PdO2 (Pnnm), temperature: 300 | Boltzmann equation in PET-MAD (on a structure that the potential relaxed and DFT didn't) | directionally averaged lattice contribution to the thermal conductivity at 300 K (MLFF + BTE) 34.10 W/mK | lattice thermal conductivity along the most conductive direction at 300 K from the Boltzmann transport equation with a machine-learned potential 45.60 W/mK | min. principal κL (300 K, BTE, MLIP) 26.9 W/mK | ratio of maximum to minimum directional lattice thermal conductivity at 300 K from the Boltzmann transport equation with a machine learning interatomic potential 1.70 | mean phonon thermal conductivity κph at 300 K for isotopically pure material (Boltzmann transport, machine-learned force field) 35.70 W/mK | MLIP-predicted mean relative line width of the phonon modes at 300 K from the Peierls-Boltzmann equation 0.7 %
α-divanadium pentoxide (Pmmn, orthorhombic), temperature: 300 | Boltzmann equation in PET-MAD, on a structure that the potential relaxed and DFT didn't | directionally averaged lattice contribution to the thermal conductivity at 300 K (MLFF + BTE) 5.82 W/mK | lattice thermal conductivity along the most conductive direction at 300 K from the Boltzmann transport equation with a machine-learned potential 9.67 W/mK | min. principal κL (300 K, BTE, MLIP) 2.19 W/mK | ratio of maximum to minimum directional lattice thermal conductivity at 300 K from the Boltzmann transport equation with a machine learning interatomic potential 4.41 | mean phonon thermal conductivity κph at 300 K for isotopically pure material (Boltzmann transport, machine-learned force field) 5.84 W/mK | MLIP-predicted mean relative line width of the phonon modes at 300 K from the Peierls-Boltzmann equation 2.7 %; vs experiment: thermal conductivity = 4.4 W/(m K) (298 K)
K₂CuVS₄ (Fddd, orthorhombic), temperature: 300 | Boltzmann equation in PET-MAD, on a structure that the potential relaxed and DFT didn't | directionally averaged lattice contribution to the thermal conductivity at 300 K (MLFF + BTE) 0.60 W/mK | lattice thermal conductivity along the most conductive direction at 300 K from the Boltzmann transport equation with a machine-learned potential 1.13 W/mK | min. principal κL (300 K, BTE, MLIP) 0.28 W/mK | ratio of maximum to minimum directional lattice thermal conductivity at 300 K from the Boltzmann transport equation with a machine learning interatomic potential 4.04 | mean phonon thermal conductivity κph at 300 K for isotopically pure material (Boltzmann transport, machine-learned force field) 0.61 W/mK | MLIP-predicted mean relative line width of the phonon modes at 300 K from the Peierls-Boltzmann equation 7.5 %
Ba2LaSbO6 (R-3), temperature: 300 | Boltzmann equation in PET-MAD, on a structure that the potential relaxed and DFT didn't | directionally averaged lattice contribution to the thermal conductivity at 300 K (MLFF + BTE) 1.34 W/mK | lattice thermal conductivity along the most conductive direction at 300 K from the Boltzmann transport equation with a machine-learned potential 1.40 W/mK | min. principal κL (300 K, BTE, MLIP) 1.31 W/mK | ratio of maximum to minimum directional lattice thermal conductivity at 300 K from the Boltzmann transport equation with a machine learning interatomic potential 1.07 | mean phonon thermal conductivity κph at 300 K for isotopically pure material (Boltzmann transport, machine-learned force field) 1.34 W/mK | MLIP-predicted mean relative line width of the phonon modes at 300 K from the Peierls-Boltzmann equation 5.0 %
AgYTe2O6 (P21/c), temperature: 300 | Boltzmann equation in PET-MAD, on a structure that the potential relaxed and DFT didn't | directionally averaged lattice contribution to the thermal conductivity at 300 K (MLFF + BTE) 0.88 W/mK | lattice thermal conductivity along the most conductive direction at 300 K from the Boltzmann transport equation with a machine-learned potential 1.05 W/mK | min. principal κL (300 K, BTE, MLIP) 0.70 W/mK | ratio of maximum to minimum directional lattice thermal conductivity at 300 K from the Boltzmann transport equation with a machine learning interatomic potential 1.51 | mean phonon thermal conductivity κph at 300 K for isotopically pure material (Boltzmann transport, machine-learned force field) 0.88 W/mK | MLIP-predicted mean relative line width of the phonon modes at 300 K from the Peierls-Boltzmann equation 7.4 %
Hg₂Pt₃O₈ (P6₃/mmc, hexagonal), temperature: 300 | Boltzmann equation in PET-MAD, on a structure that the potential relaxed and DFT didn't | directionally averaged lattice contribution to the thermal conductivity at 300 K (MLFF + BTE) 4.20 W/mK | lattice thermal conductivity along the most conductive direction at 300 K from the Boltzmann transport equation with a machine-learned potential 5.50 W/mK | min. principal κL (300 K, BTE, MLIP) 1.61 W/mK | ratio of maximum to minimum directional lattice thermal conductivity at 300 K from the Boltzmann transport equation with a machine learning interatomic potential 3.42 | mean phonon thermal conductivity κph at 300 K for isotopically pure material (Boltzmann transport, machine-learned force field) 4.26 W/mK | MLIP-predicted mean relative line width of the phonon modes at 300 K from the Peierls-Boltzmann equation 2.1 %
NbRuAs (F4̄3m, cubic), temperature: 300 | Boltzmann equation in PET-OMat, on a structure that the potential relaxed and DFT didn't | directionally averaged lattice contribution to the thermal conductivity at 300 K (MLFF + BTE) 28.73 W/mK | lattice thermal conductivity along the most conductive direction at 300 K from the Boltzmann transport equation with a machine-learned potential 28.73 W/mK | min. principal κL (300 K, BTE, MLIP) 28.73 W/mK | ratio of maximum to minimum directional lattice thermal conductivity at 300 K from the Boltzmann transport equation with a machine learning interatomic potential 1.00 | mean phonon thermal conductivity κph at 300 K for isotopically pure material (Boltzmann transport, machine-learned force field) 29.80 W/mK | MLIP-predicted mean relative line width of the phonon modes at 300 K from the Peierls-Boltzmann equation 0.3 %
Cs₂GeAs₂ (Ibam, orthorhombic), temperature: 300 | Boltzmann equation in PET-MAD, on a structure that the potential relaxed and DFT didn't | directionally averaged lattice contribution to the thermal conductivity at 300 K (MLFF + BTE) 0.73 W/mK | lattice thermal conductivity along the most conductive direction at 300 K from the Boltzmann transport equation with a machine-learned potential 1.40 W/mK | min. principal κL (300 K, BTE, MLIP) 0.19 W/mK | ratio of maximum to minimum directional lattice thermal conductivity at 300 K from the Boltzmann transport equation with a machine learning interatomic potential 7.33 | mean phonon thermal conductivity κph at 300 K for isotopically pure material (Boltzmann transport, machine-learned force field) 0.74 W/mK | MLIP-predicted mean relative line width of the phonon modes at 300 K from the Peierls-Boltzmann equation 3.9 %
La₂GeBr₂ (R3̄m, rhombohedral), temperature: 300 | Boltzmann equation in PET-MAD, on a structure that the potential relaxed and DFT didn't | directionally averaged lattice contribution to the thermal conductivity at 300 K (MLFF + BTE) 2.52 W/mK | lattice thermal conductivity along the most conductive direction at 300 K from the Boltzmann transport equation with a machine-learned potential 3.64 W/mK | min. principal κL (300 K, BTE, MLIP) 0.27 W/mK | ratio of maximum to minimum directional lattice thermal conductivity at 300 K from the Boltzmann transport equation with a machine learning interatomic potential 13.73 | mean phonon thermal conductivity κph at 300 K for isotopically pure material (Boltzmann transport, machine-learned force field) 2.54 W/mK | MLIP-predicted mean relative line width of the phonon modes at 300 K from the Peierls-Boltzmann equation 1.4 %
Ca₂CuGa₂As₃ (P6̄m2, hexagonal), temperature: 300 | Boltzmann equation in PET-MAD, on a structure that the potential relaxed and DFT didn't | directionally averaged lattice contribution to the thermal conductivity at 300 K (MLFF + BTE) 4.51 W/mK | lattice thermal conductivity along the most conductive direction at 300 K from the Boltzmann transport equation with a machine-learned potential 5.23 W/mK | min. principal κL (300 K, BTE, MLIP) 3.08 W/mK | ratio of maximum to minimum directional lattice thermal conductivity at 300 K from the Boltzmann transport equation with a machine learning interatomic potential 1.70 | mean phonon thermal conductivity κph at 300 K for isotopically pure material (Boltzmann transport, machine-learned force field) 4.56 W/mK | MLIP-predicted mean relative line width of the phonon modes at 300 K from the Peierls-Boltzmann equation 1.2 %
Cu3VTe2S2 (Cmm2), temperature: 300 | Boltzmann equation in PET-OMat, on a structure that the potential relaxed and DFT didn't | directionally averaged lattice contribution to the thermal conductivity at 300 K (MLFF + BTE) 6.88 W/mK | lattice thermal conductivity along the most conductive direction at 300 K from the Boltzmann transport equation with a machine-learned potential 7.37 W/mK | min. principal κL (300 K, BTE, MLIP) 6.25 W/mK | ratio of maximum to minimum directional lattice thermal conductivity at 300 K from the Boltzmann transport equation with a machine learning interatomic potential 1.18 | mean phonon thermal conductivity κph at 300 K for isotopically pure material (Boltzmann transport, machine-learned force field) 7.03 W/mK | MLIP-predicted mean relative line width of the phonon modes at 300 K from the Peierls-Boltzmann equation 1.7 %
LiBaLuO₃ (Cmcm, orthorhombic), temperature: 300 | Boltzmann equation in PET-MAD, on a structure that the potential relaxed and DFT didn't | directionally averaged lattice contribution to the thermal conductivity at 300 K (MLFF + BTE) 4.42 W/mK | lattice thermal conductivity along the most conductive direction at 300 K from the Boltzmann transport equation with a machine-learned potential 6.35 W/mK | min. principal κL (300 K, BTE, MLIP) 2.51 W/mK | ratio of maximum to minimum directional lattice thermal conductivity at 300 K from the Boltzmann transport equation with a machine learning interatomic potential 2.53 | mean phonon thermal conductivity κph at 300 K for isotopically pure material (Boltzmann transport, machine-learned force field) 4.45 W/mK | MLIP-predicted mean relative line width of the phonon modes at 300 K from the Peierls-Boltzmann equation 2.6 %
PbLa2O5 (Imm2), temperature: 300 | Boltzmann equation in PET-MAD, on a structure that the potential relaxed and DFT didn't | directionally averaged lattice contribution to the thermal conductivity at 300 K (MLFF + BTE) 3.87 W/mK | lattice thermal conductivity along the most conductive direction at 300 K from the Boltzmann transport equation with a machine-learned potential 4.66 W/mK | min. principal κL (300 K, BTE, MLIP) 3.40 W/mK | ratio of maximum to minimum directional lattice thermal conductivity at 300 K from the Boltzmann transport equation with a machine learning interatomic potential 1.37 | mean phonon thermal conductivity κph at 300 K for isotopically pure material (Boltzmann transport, machine-learned force field) 3.88 W/mK | MLIP-predicted mean relative line width of the phonon modes at 300 K from the Peierls-Boltzmann equation 3.9 %
Na₂SrCdSb₂ (Pmc2₁, orthorhombic), temperature: 300 | Boltzmann equation in PET-MAD, on a structure that the potential relaxed and DFT didn't | directionally averaged lattice contribution to the thermal conductivity at 300 K (MLFF + BTE) 0.65 W/mK | lattice thermal conductivity along the most conductive direction at 300 K from the Boltzmann transport equation with a machine-learned potential 0.84 W/mK | min. principal κL (300 K, BTE, MLIP) 0.44 W/mK | ratio of maximum to minimum directional lattice thermal conductivity at 300 K from the Boltzmann transport equation with a machine learning interatomic potential 1.91 | mean phonon thermal conductivity κph at 300 K for isotopically pure material (Boltzmann transport, machine-learned force field) 0.65 W/mK | MLIP-predicted mean relative line width of the phonon modes at 300 K from the Peierls-Boltzmann equation 3.8 %
ScVO₄ (scandium orthovanadate) (I4₁/amd, tetragonal), temperature: 300 | Boltzmann equation in PET-MAD, on a structure that the potential relaxed and DFT didn't | directionally averaged lattice contribution to the thermal conductivity at 300 K (MLFF + BTE) 3.94 W/mK | lattice thermal conductivity along the most conductive direction at 300 K from the Boltzmann transport equation with a machine-learned potential 4.51 W/mK | min. principal κL (300 K, BTE, MLIP) 3.65 W/mK | ratio of maximum to minimum directional lattice thermal conductivity at 300 K from the Boltzmann transport equation with a machine learning interatomic potential 1.24 | mean phonon thermal conductivity κph at 300 K for isotopically pure material (Boltzmann transport, machine-learned force field) 3.94 W/mK | MLIP-predicted mean relative line width of the phonon modes at 300 K from the Peierls-Boltzmann equation 3.8 %
BaPdPtO₄ (Pnma, orthorhombic), temperature: 300 | Boltzmann equation in PET-MAD, on a structure that the potential relaxed and DFT didn't | directionally averaged lattice contribution to the thermal conductivity at 300 K (MLFF + BTE) 9.20 W/mK | lattice thermal conductivity along the most conductive direction at 300 K from the Boltzmann transport equation with a machine-learned potential 16.96 W/mK | min. principal κL (300 K, BTE, MLIP) 3.50 W/mK | ratio of maximum to minimum directional lattice thermal conductivity at 300 K from the Boltzmann transport equation with a machine learning interatomic potential 4.85 | mean phonon thermal conductivity κph at 300 K for isotopically pure material (Boltzmann transport, machine-learned force field) 9.43 W/mK | MLIP-predicted mean relative line width of the phonon modes at 300 K from the Peierls-Boltzmann equation 0.8 %
K₃Na₂ThP₃ (C2/m, monoclinic), temperature: 300 | Boltzmann equation in PET-MAD, on a structure that the potential relaxed and DFT didn't | directionally averaged lattice contribution to the thermal conductivity at 300 K (MLFF + BTE) 0.55 W/mK | lattice thermal conductivity along the most conductive direction at 300 K from the Boltzmann transport equation with a machine-learned potential 0.65 W/mK | min. principal κL (300 K, BTE, MLIP) 0.49 W/mK | ratio of maximum to minimum directional lattice thermal conductivity at 300 K from the Boltzmann transport equation with a machine learning interatomic potential 1.33 | mean phonon thermal conductivity κph at 300 K for isotopically pure material (Boltzmann transport, machine-learned force field) 0.55 W/mK | MLIP-predicted mean relative line width of the phonon modes at 300 K from the Peierls-Boltzmann equation 6.8 %
PtO₂ (platinic oxide) (Pbcn, orthorhombic), temperature: 300 | Boltzmann equation in PET-MAD, on a structure that the potential relaxed and DFT didn't | directionally averaged lattice contribution to the thermal conductivity at 300 K (MLFF + BTE) 61.84 W/mK | lattice thermal conductivity along the most conductive direction at 300 K from the Boltzmann transport equation with a machine-learned potential 70.03 W/mK | min. principal κL (300 K, BTE, MLIP) 53.77 W/mK | ratio of maximum to minimum directional lattice thermal conductivity at 300 K from the Boltzmann transport equation with a machine learning interatomic potential 1.30 | mean phonon thermal conductivity κph at 300 K for isotopically pure material (Boltzmann transport, machine-learned force field) 63.02 W/mK | MLIP-predicted mean relative line width of the phonon modes at 300 K from the Peierls-Boltzmann equation 0.4 %
NaSi₂P₅ (C2/m, monoclinic), temperature: 300 | Boltzmann equation in PET-MAD, on a structure that the potential relaxed and DFT didn't | directionally averaged lattice contribution to the thermal conductivity at 300 K (MLFF + BTE) 3.97 W/mK | lattice thermal conductivity along the most conductive direction at 300 K from the Boltzmann transport equation with a machine-learned potential 9.70 W/mK | min. principal κL (300 K, BTE, MLIP) 0.66 W/mK | ratio of maximum to minimum directional lattice thermal conductivity at 300 K from the Boltzmann transport equation with a machine learning interatomic potential 14.80 | mean phonon thermal conductivity κph at 300 K for isotopically pure material (Boltzmann transport, machine-learned force field) 3.99 W/mK | MLIP-predicted mean relative line width of the phonon modes at 300 K from the Peierls-Boltzmann equation 1.9 %
LaSe₂ (lanthanum diselenide) (P2₁/c, monoclinic), temperature: 300 | Boltzmann equation in PET-MAD, on a structure that the potential relaxed and DFT didn't | directionally averaged lattice contribution to the thermal conductivity at 300 K (MLFF + BTE) 2.35 W/mK | lattice thermal conductivity along the most conductive direction at 300 K from the Boltzmann transport equation with a machine-learned potential 2.56 W/mK | min. principal κL (300 K, BTE, MLIP) 2.16 W/mK | ratio of maximum to minimum directional lattice thermal conductivity at 300 K from the Boltzmann transport equation with a machine learning interatomic potential 1.19 | mean phonon thermal conductivity κph at 300 K for isotopically pure material (Boltzmann transport, machine-learned force field) 2.39 W/mK | MLIP-predicted mean relative line width of the phonon modes at 300 K from the Peierls-Boltzmann equation 1.5 %
BaClF (P4/nmm), temperature: 300 | Boltzmann equation in PET-MAD, on a structure that the potential relaxed and DFT didn't | directionally averaged lattice contribution to the thermal conductivity at 300 K (MLFF + BTE) 2.77 W/mK | lattice thermal conductivity along the most conductive direction at 300 K from the Boltzmann transport equation with a machine-learned potential 3.19 W/mK | min. principal κL (300 K, BTE, MLIP) 1.93 W/mK | ratio of maximum to minimum directional lattice thermal conductivity at 300 K from the Boltzmann transport equation with a machine learning interatomic potential 1.65 | mean phonon thermal conductivity κph at 300 K for isotopically pure material (Boltzmann transport, machine-learned force field) 2.79 W/mK | MLIP-predicted mean relative line width of the phonon modes at 300 K from the Peierls-Boltzmann equation 2.7 %
Cs2Cd3Te4 (Ibam), temperature: 300 | Boltzmann equation in PET-MAD, on a structure that the potential relaxed and DFT didn't | directionally averaged lattice contribution to the thermal conductivity at 300 K (MLFF + BTE) 0.42 W/mK | lattice thermal conductivity along the most conductive direction at 300 K from the Boltzmann transport equation with a machine-learned potential 0.47 W/mK | min. principal κL (300 K, BTE, MLIP) 0.33 W/mK | ratio of maximum to minimum directional lattice thermal conductivity at 300 K from the Boltzmann transport equation with a machine learning interatomic potential 1.41 | mean phonon thermal conductivity κph at 300 K for isotopically pure material (Boltzmann transport, machine-learned force field) 0.42 W/mK | MLIP-predicted mean relative line width of the phonon modes at 300 K from the Peierls-Boltzmann equation 4.6 %
MgSb₂O₆ (magnesium antimonate) (P3̄1m, trigonal), temperature: 300 | Boltzmann equation in PET-MAD (on a structure that the potential relaxed and DFT didn't) | directionally averaged lattice contribution to the thermal conductivity at 300 K (MLFF + BTE) 12.10 W/mK | lattice thermal conductivity along the most conductive direction at 300 K from the Boltzmann transport equation with a machine-learned potential 14.60 W/mK | min. principal κL (300 K, BTE, MLIP) 7.00 W/mK | ratio of maximum to minimum directional lattice thermal conductivity at 300 K from the Boltzmann transport equation with a machine learning interatomic potential 2.07 | mean phonon thermal conductivity κph at 300 K for isotopically pure material (Boltzmann transport, machine-learned force field) 12.20 W/mK | MLIP-predicted mean relative line width of the phonon modes at 300 K from the Peierls-Boltzmann equation 1.3 %
YBiOSe2 (P4/nmm), temperature: 300 | Boltzmann equation in PET-MAD (on a structure that the potential relaxed and DFT didn't) | directionally averaged lattice contribution to the thermal conductivity at 300 K (MLFF + BTE) 3.00 W/mK | lattice thermal conductivity along the most conductive direction at 300 K from the Boltzmann transport equation with a machine-learned potential 4.30 W/mK | min. principal κL (300 K, BTE, MLIP) 0.40 W/mK | ratio of maximum to minimum directional lattice thermal conductivity at 300 K from the Boltzmann transport equation with a machine learning interatomic potential 10.04 | mean phonon thermal conductivity κph at 300 K for isotopically pure material (Boltzmann transport, machine-learned force field) 3.00 W/mK | MLIP-predicted mean relative line width of the phonon modes at 300 K from the Peierls-Boltzmann equation 2.7 %